When orthorhombic palladium monosilicide (Pnma, no. 62) (isostructural with MnP, axes chosen so that b < a < c, pulled parallel to [100], only the axial stress nonzero) is calculated with DFT-r2SCAN (remark: past the first instability in r2SCAN), the distance between the Pd-Pd neighbours that the load stretches most (at 15% tensile strain) is 3.273 Å, the distance between the Pd-Pd neighbours that the load stretches most (at 17.5% tensile strain) is 3.339 Å and the distance between the Pd-Pd neighbours that the load stretches most (at 20% tensile strain) is 3.407 Å.